DFT results

Within r²SCAN+rVV10, monoclinic Cl3InRbTl (No. 12) is found to have an electron density of states mass of 2.0 m_e, an effective density of conduction states at 300 K of 7.3e+19 per cm³, a distance to the next conduction band of 0.30 eV, a hole mass of 0.95 m_e, a hole density of states mass of 1.6 m_e and an effective density of valence states at 300 K of 5.3e+19 per cm³. triclinic C28H22Br4O4 (No. 2) was studied in r²SCAN+rVV10, where its electron density of states mass equals 4.1 m_e, its effective density of conduction states at 300 K equals 2.1e+20 per cm³, its distance to the next conduction band equals 2.14 eV, its hole mass equals 1.5 m_e, its hole density of states mass equals 4.6 m_e and its effective density of valence states at 300 K equals 2.5e+20 per cm³. rhombohedral BeCs2Rb2Sb2 (No. 166) was studied in r²SCAN+rVV10, where its electron density of states mass equals 0.36 m_e, its effective density of conduction states at 300 K equals 5.3e+18 per cm³, its distance to the next conduction band equals 0.81 eV, its hole mass equals 3.2 m_e, its hole density of states mass equals 7.6 m_e and its effective density of valence states at 300 K equals 5.3e+20 per cm³. Within DFT (r2SCAN), glaserite-type NaO8Rb3Ru2 is found to have an electron density of states mass of 7.4 m_e, an effective density of conduction states at 300 K of 5e+20 per cm³, a distance to the next conduction band of its spin of 0.01 eV, a hole mass of 16 m_e, a hole density of states mass of 12 m_e and an effective density of valence states at 300 K of 1.1e+21 per cm³. monoclinic C3H9N9O (No. 4) was studied in r²SCAN+rVV10, where its electron density of states mass equals 8.0 m_e, its effective density of conduction states at 300 K equals 5.7e+20 per cm³, its distance to the next conduction band equals 0.00 eV, its hole mass equals 11 m_e, its hole density of states mass equals 18 m_e and its effective density of valence states at 300 K equals 1.9e+21 per cm³. orthorhombic F7InNa2Ni (No. 62) was studied in r²SCAN+U, where its electron density of states mass equals 0.59 m_e, its effective density of conduction states at 300 K equals 1.1e+19 per cm³, its distance to the next conduction band of its spin equals 0.85 eV, its hole mass equals 7.3 m_e, its hole density of states mass equals 8.7 m_e and its effective density of valence states at 300 K equals 6.5e+20 per cm³. Within DFT (r2SCAN), monoclinic Li2Na3O6Pu (No. 12) is found to have an electron density of states mass of 6.3 m_e, an effective density of conduction states at 300 K of 4e+20 per cm³, a distance to the next conduction band of its spin of 0.02 eV, a distance to the conduction bottom of the other spin of 0.17 eV, a hole mass of 3.8 m_e and a hole density of states mass of 5.2 m_e. Within r²SCAN+U, rhombohedral Ba2F9KNi2 (No. 160) is found to have an electron density of states mass of 12 m_e, an effective density of conduction states at 300 K of 1.1e+21 per cm³, a distance to the next conduction band of its spin of 0.05 eV, a distance to the conduction bottom of the other spin of 0.03 eV, a hole density of states mass of 28 m_e and an effective density of valence states at 300 K of 3.7e+21 per cm³. Within r²SCAN+rVV10, tetragonal Cl4K2Pd (No. 123) is found to have an electron density of states mass of 1.5 m_e, an effective density of conduction states at 300 K of 4.8e+19 per cm³, a distance to the next conduction band of 4.36 eV, a hole mass of 2.9 m_e, a hole density of states mass of 6.1 m_e and an effective density of valence states at 300 K of 3.8e+20 per cm³. orthorhombic YFe2CmO6 (No. 26) was studied in r²SCAN+U, where its electron density of states mass equals 4.8 m_e, its effective density of conduction states at 300 K equals 2.7e+20 per cm³, its distance to the next conduction band of its spin equals 0.02 eV, its hole mass equals 5.4 m_e, its hole density of states mass equals 6.3 m_e and its effective density of valence states at 300 K equals 4e+20 per cm³. Within DFT (r2SCAN), TlInCr2O8 (P-3m1) is found to have an electron density of states mass of 12 m_e, an effective density of conduction states at 300 K of 1e+21 per cm³, a distance to the next conduction band of 0.00 eV, a hole mass of 3.6 m_e, a hole density of states mass of 11 m_e and an effective density of valence states at 300 K of 8.6e+20 per cm³. monoclinic Ag3F6In (No. 14) was studied in DFT (r2SCAN), where its electron density of states mass equals 0.45 m_e, its effective density of conduction states at 300 K equals 7.6e+18 per cm³, its distance to the next conduction band equals 2.75 eV, its hole mass equals 14 m_e, its hole density of states mass equals 12 m_e and its effective density of valence states at 300 K equals 1e+21 per cm³. vesignieite (BaCu3H2O10V2) (No. 12) was studied in DFT (r2SCAN), where its electron density of states mass equals 12 m_e, its effective density of conduction states at 300 K equals 1.1e+21 per cm³, its distance to the next conduction band of its spin equals 0.09 eV, its hole mass equals 6.1 m_e, its hole density of states mass equals 7.3 m_e and its effective density of valence states at 300 K equals 5e+20 per cm³. monoclinic NiO8P2Te (No. 11) was studied in r²SCAN+U, where its electron density of states mass equals 22 m_e, its effective density of conduction states at 300 K equals 2.6e+21 per cm³, its distance to the next conduction band of its spin equals 0.00 eV, its hole mass equals 6.8 m_e, its hole density of states mass equals 9.7 m_e and its effective density of valence states at 300 K equals 7.6e+20 per cm³. Within r²SCAN+rVV10, monoclinic ClH6N2Tl (No. 15) is found to have an electron density of states mass of 2.2 m_e, an effective density of conduction states at 300 K of 8.4e+19 per cm³, a distance to the next conduction band of 0.47 eV, a hole mass of 1.6 m_e, a hole density of states mass of 2.5 m_e and an effective density of valence states at 300 K of 9.9e+19 per cm³. monoclinic AgPaSe3 (No. 12) was studied in r²SCAN+rVV10, where its electron density of states mass equals 12 m_e, its effective density of conduction states at 300 K equals 1.1e+21 per cm³, its distance to the next conduction band equals 0.00 eV, its hole mass equals 1.4 m_e, its hole density of states mass equals 2.4 m_e and its effective density of valence states at 300 K equals 9.2e+19 per cm³.